[r2SCAN+rVV10] orthorhombic Pb2CdS3 (Imm2, No. 44): hole density-of-states effective mass = 1.6 m_e, effective density of states for holes at T = 300 K = 5e+19 cm^-3, energy separation ΔE to the next valence band = 0.17 eV
[r2SCAN meta-GGA] BaMgSn (P4/nmm): average QTAIM atomic volume of Ba = 32.6 Å³, average QTAIM atomic volume of Mg = 8.9 Å³, average QTAIM atomic volume of Sn = 58.3 Å³
[r2SCAN meta-GGA] tetragonal La2RuCu3Ga4 (P-4m2, No. 115): unscreened Drude ħω_p = 3.79 eV, minimum Drude plasma frequency over polarization directions = 2.54 eV, ħω of the lowest plasmon = 13.50 eV, plasmonic quality factor −ε_1/ε_2 at 633 nm = 0.46, α_s (opaque sample) = 37 %, T_lum (film thickness 10 nm) = 28 %
[HSE06 hybrid DFT] orthorhombic Ge2Ta2O7 (Cmc2_1, No. 36): calculated band gap E_g = 3.0 eV
[r2SCAN+rVV10] monoclinic C18H11BF2N2O2 (P2_1, No. 4): O 2p electron count per atom (filled states) = 4.4, occupied O 2p band center relative to the valence band maximum = -5.08 eV, N 2p electron count per atom (filled states) = 3.3, occupied N 2p band center relative to the valence band maximum = -5.59 eV, F 2p electron count per atom (filled states) = 5.5, occupied F 2p band center relative to the valence band maximum = -4.94 eV
[r2SCAN+rVV10] triclinic C15H10Cl2N2O2 (P-1, No. 2): mean atomic volume = 11 Å^3/atom
[r2SCAN meta-GGA] Ca2Pt7GaSi3 (I-4m2): EFG V_zz (Ca) = 0.78 ×10²¹ V/m², quadrupole asymmetry parameter for calcium = 0.73, Ca quadrupolar coupling magnitude = 0.771 MHz, max. NQR freq. (Ca) = 0.156 MHz, EFG V_zz (Ga) = 0.85 ×10²¹ V/m², quadrupole asymmetry parameter for gallium = 0.00
[r2SCAN meta-GGA] orthorhombic ScCoAl4 (Pmma, No. 51) (remark: metallic, and in good metals electrons carry most of the heat): bulk-to-shear modulus ratio = 1.44, longitudinal speed of sound = 7.58 km/s, shear-wave speed c_s = 4.56 km/s, Debye-averaged speed of sound = 5.04 km/s, characteristic Debye temperature Θ = 597 K, amorphous limit of the lattice thermal conductivity = 1.5 W/mK
[r2SCAN+U] cubic Rb2NaFeF6 (Fm-3m, No. 225): VB1–VB2 splitting in the spin channel of the VBM = 0.00 eV
[r2SCAN+U] trigonal K3Mg2NiF9 (P-3m1, No. 164): average QTAIM atomic volume of K = 17.0 Å³, average QTAIM atomic volume of Mg = 4.4 Å³, average QTAIM atomic volume of Ni = 8.5 Å³, average QTAIM atomic volume of F = 13.6 Å³
[r2SCAN+U shifted to the HSE06 gap] BaCrF4 (C2/m): n_∞ = 1.51, optical permittivity ε_opt = 2.27, n(589 nm) = 1.52, Δn(λ → ∞) = 0.009, birefringence Δn at 589 nm = 0.010, Abbe coefficient = 62
[r2SCAN+rVV10] C13H18ClNO2S (P-1): effective mass of holes in a direction inclined at 5° to [11−1] = 6.2 m_e, effective mass of holes in a direction inclined at 32° to [1−11] = 12 m_e
[r2SCAN meta-GGA] orthorhombic HoPt (Pnma, No. 62): Ho 5d partial density of states at the Fermi level per eV per Ho atom = 0.65, Pt 5d partial density of states at the Fermi level per eV per Pt atom = 0.11
[r2SCAN+rVV10] Nb3SBrCl6 (P3m1): electron DOS mass m_de = 6.1 m_e, effective density of states in the conduction band at 300 K = 3.8e+20 cm^-3, energy separation between the two lowest conduction bands = 0.71 eV, effective mass of a hole (m*_h) = 7.9 m_e, hole density-of-states effective mass = 11 m_e, effective density of states for holes at T = 300 K = 9.1e+20 cm^-3
[r2SCAN meta-GGA] KMnOsO6 (P312): E_coh with spin-orbit coupling = 4.75 eV per atom
[r2SCAN meta-GGA] tetragonal ZrTaFeRu (P4mm, No. 99): unscreened Drude ħω_p = 4.21 eV, ħω of the lowest plasmon = 20.63 eV, α_s (opaque sample) = 43 %, T_lum (film thickness 10 nm) = 18 %, hyperbolic bandwidth = 0.00 eV, average interband contribution to Im(ε) in the 800–2500 nm range = 31
[r2SCAN meta-GGA] monoclinic Na2Hg2IrO6 (C2/m, No. 12): Hg 5d electron count per atom (filled states) = 9.7, occupied Hg 5d band center relative to the valence band maximum = -6.28 eV, Ir 5d electron count per atom (filled states) = 6.1, occupied Ir 5d band center relative to the valence band maximum = -4.48 eV, O 2p electron count per atom (filled states) = 5.0, occupied O 2p band center relative to the valence band maximum = -2.76 eV
[r2SCAN meta-GGA] tetragonal neptunium trioxide (I4/mcm, No. 140): magnetic moment per atom = 0.0 μ_B/atom
[r2SCAN+rVV10 shifted to the HSE06 gap] C8H11N3O6S (P-1): optical absorption edge at 1 μm⁻¹ (direct transitions only) = 4.21 eV, calculated absorption onset energy minus bandgap = 0.00 eV, optical absorption edge at 10 μm⁻¹ (direct transitions only) = 4.24 eV, α_dir(589 nm) = 0.00 per μm, photovoltaic efficiency limit of a 0.5 μm film from direct optical transitions = 0.0 %
[r2SCAN+U] Na2CrNpO6 (P21/c): Cr-projected spin moment magnitude from a calculation with spin-orbit coupling = 2.32 μB, Np-projected spin moment magnitude from a calculation with spin-orbit coupling = 0.27 μB, net spin magnetisation including spin-orbit coupling = 2.97 μB per formula unit
[r2SCAN meta-GGA] cubic Ag2AuGe (F-43m, No. 216): Ge 4p electron count per atom (filled states) = 3.1, centroid of the occupied Ge 4p PDOS (E_F = 0) = -3.71 eV
[HSE06 hybrid DFT] rhombohedral KLi6PtO6 (R-3m, No. 166): calculated band gap in one spin channel = 4.39 eV
[r2SCAN+rVV10] Rb2K3AgBr6 (C2/m): electron DOS mass m_de = 0.41 m_e, effective density of states in the conduction band at 300 K = 6.6e+18 cm^-3, energy separation between the two lowest conduction bands = 2.31 eV, effective mass of a hole (m*_h) = 15 m_e, hole density-of-states effective mass = 13 m_e, effective density of states for holes at T = 300 K = 1.1e+21 cm^-3
[r2SCAN meta-GGA] Co3Ni (Cmmm): real dielectric function ε_1(633 nm) = -10, imaginary dielectric function ε_2(633 nm) = 19